{"compound": "2H-aluminium nitride", "system": "nitrogen-site sulfur paired with aluminum-site hafnium (S_{N}–Hf_{Al}), net charge +1, electron spin 1/2, roughly Cs local symmetry", "method": "DD-PBE0 on HSE06 geometries", "net unpaired spin on all aluminum atoms combined [electrons]": 0.21, "net unpaired spin on all hafnium atoms combined [electrons]": 0.51, "net unpaired spin on all nitrogen atoms combined [electrons]": 0.20, "net unpaired spin on all sulfur atoms combined [electrons]": 0.08}
{"compound": "amorphous Ga2O3 (a-Ga2O3)", "system": "Ga atom (with a share of the trapped electrons; neighbours O at 1.87, 1.96 and 2.02 Å; nearest metal Ga at 2.53 Å; 5.79 Å from the defect) at interstitial H (charge -1; as a hydroxyl; nearest metals Ga at 2.5 Å, Ga at 2.5 Å, Ga at 2.7 Å, Ga at 2.9 Å and Ga at 3.1 Å)", "method": "r2SCAN ΔSCF", "remark": "not checked against measurements; a learned potential made the glass; metals trap two of the electrons; without the cell's charged background, about 0.2 eV higher per unit of positive charge", "ΔEB(Ga 2p) with respect to the pristine-film Ga average [eV]": -0.62}
{"compound": "clean monoclinic HfO2(001) surface", "system": "F atom (bonded to W, and to Hf of the surface; F-W 1.96 Å, F-surface Hf 2.36 Å) of intact adsorbed WF6, areal coverage of 0.95 per square nanometer", "method": "r2SCAN+rVV10", "remark": "the surface is metastable, as it has a lower form; at best metastable, as a reacted form is lower; a bond of the surface opens", "height above the topmost non-hydrogen atom of the adsorbate-free surface [Å]": 0.9}
{"compound": "clean Rh(111)", "system": "C atom (bonded to 3 H and N; one of 9 alike) of intact adsorbed Ta(NMe2)5, areal coverage of 1.01 per square nanometer", "method": "PBEsol ΔSCF on r2SCAN+rVV10 geometries", "remark": "not checked against measurements; at best metastable, as a reacted form is lower; the hole is probably overscreened in this small cell; a charge-transfer final state, so the main line may lie higher", "C 1s XPS chemical shift vs. C bonded to 3 H and N in gas-phase Ta[N(CH3)2]5 (adsorbate-free surface work function added) [eV]": 0.27}